{"compound": "LaSc₃N₄", "space_group": "P4/mmm", "method": "PET-OMAD-S (machine-learned potential)", "volume [A^3/atom]": 13.2}
{"compound": "rhombohedral LaFeO₃", "system": "(0001)-plane biaxial strain: +2.4%", "method": "hybrid DFT (HSE06)", "remark": "doubtful", "theoretical bandgap energy [eV]": 1.94}
{"compound": "AlPS₃Se", "space_group": "P1", "method": "DFT (LDA)", "mean clamped-ion dielectric constant": 5.583, "n_avg (long-wavelength limit, mean over directions)": 2.363}
{"compound": "Zr₂InAl", "space_group": "Cmmm", "method": "DFT-PBEsol", "density ρ [g/cm³]": 6.703, "average distance from each atom to its closest neighbor [Å]": 3.046, "cell parameter a [Å]": 6.104, "unit-cell parameter b [Å]": 8.570, "lattice constant c [Å]": 3.071, "In-site bond length averaged over the 12 nearest neighbours [Å]": 3.051}
{"compound": "Ga2Al3As5", "space_group": "Cm", "system": "-2.4% uniaxial strain along [100]", "method": "SevenNet-0 (machine-learned potential)", "wavenumber of the lowest-lying optical phonon at the Brillouin zone centre (negative if imaginary) [cm^-1]": 74.38}
{"compound": "LuZr₄", "space_group": "I4/m", "method": "DFT-PBEsol", "volume [A^3/atom]": 23.0}
{"compound": "Mn₈B₃C", "space_group": "P422", "method": "DFT-PBEsol", "DOS within ~0.4 eV of EF [states/eV per atom]": 1.037, "shear modulus (VRH average) [GPa]": 169.8, "VRH-averaged elastic modulus E [GPa]": 439.3, "elastic stiffness constant C11 [GPa]": 576.4, "elastic stiffness constant C12 [GPa]": 249.9, "elastic stiffness constant C13 [GPa]": 262.7}
{"compound": "NbGa", "space_group": "Cmcm", "method": "hybrid DFT (HSE06)", "theoretical bandgap energy [eV]": 0.00}